DFT results

crystal & symmetry & case & theory & remark & maximum local spin moment [μ_B] \\
\hline
Ag₂CrF₈Ga(010) slab & Cmmm, no. 65 & t_film = 11.4 Å & LDA & - & 2.973 \\
double perovskite CoNbO₆Sr₂ & Fm3̄m, no. 225 & La on the Sr site, 1 in every 8 substituted & sX-LDA & - & 3.282 \\
BaIrSbO6 & P312 & - & PBEsol & - & 0.911 \\
Mn₃NiSe₆ & R3̄, no. 148 & - & HSE06 & doubtful & 3.896 \\
GdNiSb & F4̄3m, no. 216 & - & PBEsol & - & 6.807 \\
KGdS2 & R-3m & (11-20) surface, 4.0 Å film & r2SCAN & - & 7.006 \\
CrFrSe₂(112̄0) slab & R3̄m, no. 166 & t_film = 3.9 Å & HSE06 & - & 3.349 \\
Cu₂InO₄Sc & R3̄m, no. 166 & neutral interstitial O, supercell of 32 atoms & LAK & - & 0.458 \\